At the rev-vdW-DF2 level, SiHCl3* → SiHCl2* + Cl* on Ni-precovered Ni/Si-terminated NiSi(111) (7.8 Ni/nm²) (lateral cell area: 1.16 nm²) (remark: this method missed its lab check on clean surfaces' barriers; only an estimate, as no saddle converged) shows an ETS relative to the gas-phase reactant of -1.43 eV.